Simulation summary

Interstitial Mo in BiSbTe3 (P2/m) (an ordered alloy) was studied in HSE06 (remark: a lower state may be missing; a further charge may be stable; this method missed its lab check), where its maximum stable charge state equals 3 e and its lowest stable charge state q equals 0.00 e.
The reaction Si(tfac)2* + Htfac(g) → Si(tfac)3* + H* (on O) (tfac = trifluoroacetylacetonate) at a top Si atom (originally bonded to 4 O) on amorphous SiO2 with 1.4 free OH per nm² (1.45 nm² cell) was studied in HSE06-D3(BJ)//r2SCAN+rVV10 (remark: not checked against measurements; a state may be metastable; another Si also takes a fifth neighbour, which the equation doesn't show; crowded by its periodic images; one patch of a glass that a learned potential made; the site is in a strained three-membered ring; the surface is metastable, as it has a lower form), where its reaction energy of the ligand uptake step equals -0.60 eV.
Ni interstitial migration in bixbyite indium oxide (Ia3̄, no. 206) (path: the lowest for long-range travel, charge +2) was studied in r²SCAN (remark: the supercell may bias an open shell's anisotropy; not checked against measurements), where its minimum eigenvalue of ΔPij = Pij(saddle) − ⟨Pij(ground state)⟩, averaged over orientations, P being the elastic dipole tensor (positive for expansion) equals 1.1 eV, its intermediate principal value of the saddle-point elastic dipole tensor relative to the orientation-averaged ground state (positive = expansive) equals 9.4 eV and its highest principal value of the activation elastic dipole tensor (saddle point minus orientation-averaged ground state, positive for expansion) equals 10.9 eV.
Within r2SCAN+rVV10, non-polar orthorhombic (Pbcn) HfO2 with Y on 6.25% of the cation sites and compensating vacancies on 1.56% of the O sites, with the dopants filling adjacent cation planes in turn, normal to the polar phase's c axis (unstrained Hf₃₀Y₂O₆₃ supercell) is found to have a min(apc, bpc, cpc) of 4.958 Å, a bpc (apc ≤ bpc ≤ cpc) of 5.197 Å and a longest edge of the pseudocubic cell of 5.648 Å.
C on O's site next to La on Hf's site in monoclinic HfO2 (P21/c) (on the O site with 4 Hf neighbours at a mean 2.20 Å, net spin 0 μB at charge -1 and 1 μB at charge -2, in a metastable form at charge -1) was studied in HSE06 (remark: a lower electronic state was found; the host also self-traps holes; such energies were too low in their lab check), where its vertical emission energy for radiative hole capture at charge state -2 equals 1.82 eV and its E_abs for hole photoemission to the valence band from q = -1 (vertical) equals 3.53 eV.
The reaction Si-Si + HCl → Si-Cl + H-Si of one molecule with one Si-Si bond in hydrogenated amorphous silicon (a-Si:H) containing 10% hydrogen (H₁₂Si₁₀₈ supercell) (at one 2.33 Å bond picked for a low transition state, with the attacked Si bonded to 4 Si, and the leaving Si to 4 Si at angles of 89°, 111° and 134° to the bond, with the molecule beside it, before it reacts) was studied in r2SCAN+rVV10 (remark: a learned potential made the glass), where its net Bader charge of the silicon atom under attack equals 0.01 e, its Bader effective charge of the departing Si atom equals 0.05 e, its Bader charge on the Cl atom of the molecule equals -0.34 e and its Bader charge on the transferred H atom equals 0.28 e.
Within HSE06, C_O-H complex near the a-HfO₂/a-InGaZnO₄ interface (depth in a-InGaZnO₄ = 6.7 Å, relative to interface 1) (remark: one site in one model; includes a wider rearrangement of the stack; an unsure charge correction; not checked against measurements) is found to have a binding energy (positive if bound) relative to interstitial H 5.8 Å into the amorphous InGaZnO₄, Fermi level at the CBM of amorphous InGaZnO₄ of -1.25 eV.
near-interface O interstitial in the o-Hf₀.₅Zr₀.₅O₂(100)/a-Al₂O₃ stack (0.6 Å into the orthorhombic Hf0.5Zr0.5O2 from interface 1, bonded to 1 Al + 1 Hf + 1 O + 1 Zr at charge +2, bonded to 1 Al + 1 Hf + 1 Zr at charge -2) was studied in r²SCAN (remark: one site in one model; the defect moves or rebonds away from this site; the same calculation in HSE06 missed its lab check), where its effective correlation energy U_eff at charge state +1 equals -0.13 eV, its effective correlation energy U_eff at charge state 0 equals 1.30 eV and its effective correlation energy U_eff at charge state -1 equals -0.31 eV.
Within r2SCAN with HSE06 band edges, Ir incorporated on the Zn sublattice in MgZnO₂ (Pmc2₁, no. 26) (ordered alloy, at the chemical-potential limit that minimizes the defect formation energy, μ_Ir = 0 eV and μ_Zn = -1.86 eV referenced to the elements) (remark: the host itself is unstable; the chemical potentials are unsure; the defect may not keep this charge in a larger cell; not checked against measurements) is found to have a formation energy (charge -2, Fermi level at VBM) of 11.93 eV.
The reaction HBr(g) → Br(surface) + 1/2 H2(g) on ZrN(100) + 2.4 Br/nm² (adsorbed on the bare surface) (0.84 nm² surface cell) was studied in r2SCAN+rVV10 (remark: not checked against measurements), where its coverage-averaged reaction energy, 0 → this coverage equals -2.59 eV.
Interstitial K in Si2CN4 (Aea2) was studied in r²SCAN, where its nearest-neighbour distance dNN of K (neighbour: C), charge +1 equals 2.66 Å.
Within harmonic transition-state theory on optB88-vdW//rev-vdW-DF2, the step SiH₂Cl₂* → SiHCl₂* + H* on O-precovered CsCl-type RuSi(110) (Ru/Si termination, 12.3 O nm⁻²) (surface cell area 0.97 nm²) (remark: the same calculation in rev-vdW-DF2 missed its lab check on clean surfaces' barriers; the surface itself rearranges; it may split as it lands; the layer has a lower arrangement that the search missed; the search may have missed a lower arrangement of the layer; may include a further rebuilding of the surface; no saddle, and the path may rise further) is found to have a log10(kf/s⁻¹) at 200 °C of 5.1, a log10(kf/s⁻¹) at 300 °C of 6.2 and a log10(kf/s⁻¹) at 400 °C of 7.0.
Within PBEsol on r2SCAN geometries, Fe dissolved in purple plague (AuAl₂) (Fm3̄m, no. 225) (Δμi ≤ 0 and vacancy E_f ≥ 0 as the only bounds on the rich limits, no limits from other compounds) (remark: the same calculation in r2SCAN missed its lab check; this route is in doubt) is found to have a Q (V_Al mechanism, equilibrium, Au-rich, from the most stable site) of 2.06 eV and an activation energy for Al-vacancy-mediated diffusion at equilibrium under Al-rich conditions, referenced to the most stable site of 4.57 eV.
Within detailed balance with unit sticking on rev-vdW-DF2, Al(CH3CH(CH2)CH3)2(EtCp) adsorbed on Al-terminated NiAl(100) (remark: this method missed its lab check on binding energies; a bond is so stretched that an adsorbate may be little more than its pieces; an adsorbate's ring lies on the surface, and has nearly left its metal; some starts fell apart, so it may be short-lived) is found to have a log10 of the desorption rate constant in s⁻¹ at 200 °C of -10.7, a log10 of the desorption rate constant in s⁻¹ at 300 °C of -5.2 and a log10 of the desorption rate constant in s⁻¹ at 400 °C of -1.3.
the reactant complex of the gas-phase protolysis GaF3 + HBr → GaBrF2 + HF (singlet) was studied in PW6B95-D3(BJ)//ωB97X-D3(BJ) (remark: not checked against measurements), where its enthalpy at 298 K with respect to the infinitely separated reactants equals -43.6 kJ/mol.
the reaction Al(CH3CH(CH2)CH3)2* → Al(CH3CH(CH2)CH3)* + CH3CH(CH2)CH3* on Al/Cu-terminated η2-CuAl(001) (axes b < c < a) was studied in rev-vdW-DF2 (remark: this method puts whole depositions too far uphill), where its reaction energy for separately adsorbed reactants and products equals -0.25 eV.
gaseous GaCl2(StBu) (name: (tert-butanethiolato)dichlorogallium) was studied in binary-encounter-Bethe (BEB) theory on Hartree-Fock orbitals with an ωB97M-V threshold (remark: this method missed its lab check), where its peak value of the total electron ionisation cross-section Q_ion equals 22.0 Å².
Within PBEsol, the band of the Si-H stretch of SiH bonded to three Mo (one mode per cell) at the reacting site before the step Cl* + SiH3* → SiH3Cl (earlier: SiH3Cl dissociates at its bond to Cl) on pristine Mo(110) slab (cell area 1.1 nm²) (remark: such values missed their lab check in r2SCAN+rVV10) is found to have a harmonic normal-mode frequency of 2128 cm⁻¹.
The [12̄10] step (for a miscut toward (101̄0)) on the (101̄1) surface of cobalt (Co) (P6₃/mmc, no. 194) ((404̄3) vicinal slab, no reconstruction, step height 1 layer, terrace width 17.0 Å, short first interlayer spacing on the terrace, lowest-energy step-edge termination (PBEsol), minimum coordination number 8 at Co, mean for Co sites of coordination number 8 within 2.92 Å) was studied in PBEsol, where its outward displacement from the bulk position normal to the vicinal surface equals -0.07 Å, its mean signed deviation of bond lengths from their bulk values equals -1.0 %, its εd − EF (occupied states only) equals -2.02 eV and its local magnetic moment equals 1.76 Bohr magnetons.
the gas-phase Rh(hfac)(CO)₂ + CH₄ oxidative addition yielding RhH(hfac)(CH₃)(CO)₂ (hfac: hexafluoroacetylacetonate) was studied in transition-state theory with Eckart tunneling on r2SCAN-D4//ωB97X-D3(BJ) (remark: the same calculation in ωB97M-V missed its lab check on rates; may be far slower at low pressure), where its log10 rate constant (cm3 molecule-1 s-1, 100 °C, high-P limit) equals -32.8, its log10 rate constant (cm3 molecule-1 s-1, 200 °C, high-P limit) equals -28.4, its log10 rate constant (cm3 molecule-1 s-1, 300 °C, high-P limit) equals -25.6 and its log10 rate constant (cm3 molecule-1 s-1, 400 °C, high-P limit) equals -23.5.
a free-standing Hf₀.₅Zr₀.₅O₂ slab (parent phase: antipolar orthorhombic Pbca, orientation: (100), cation layers: 6) (2 HF adsorbed on each side of the slab per 27 Å² cell, Hf and Zr on alternating planes, indexed to a 10.0 × 5.2 × 5.1 Å bulk cell) was studied in one-shot HSE06 on r2SCAN+rVV10 orbitals and geometries (remark: not checked against measurements; the bare film is only metastable), where its integral adsorption energy per HF, starting from the uncovered film (negative for exothermic uptake) equals -2.202 eV.
A surface O atom (bonded to 3 Zn; 2.7 Å below the adsorbate-free surface's top heavy atom) beside intact adsorbed aniline on fluorinated ZnO(101̄0) surface of wurtzite, 11.9 F per nm² (coverage = 0.75/nm2) was studied in HSE06 ΔSCF on r2SCAN+rVV10 geometries (remark: its lab check passed, but had no case like this; the surface is metastable, as it has a lower form; a bond of the surface opens), where its EB(O 1s) (adsorbate-free surface E_vac = 0, calibrated to one experimental line) equals 536.64 eV and its O 1s core-level shift with respect to the substrate line equals -0.61 eV.
The reaction Si-O + NH3 → Si-NH2 + H-O of one molecule with one Si-O bond in amorphous HfSiO4 (at one 1.59 Å bond picked for a low transition state, with the attacked Si bonded to 4 O, and the leaving O to 1 Si and 1 Hf at an angle of 117° to the bond) was studied in r2SCAN+rVV10 (remark: barely checked against measurements; a learned potential made the glass; other bonds change too; probably about 0.2 eV too low, to judge by coupled cluster on molecules; the search is unsure in glasses with a metal; the attacked bond doesn't fully break), where its reaction barrier measured from the free molecule and the empty glass equals -0.09 eV.
W(CO)6 adsorbed on bare GaN(10-10) (coverage 1.01 per nm², intact) was studied in r2SCAN+rVV10 (remark: not checked against measurements; at best metastable, as a reacted form is lower in r2SCAN+rVV10), where its binding energy to the surface (negative if bound) equals -2.23 eV.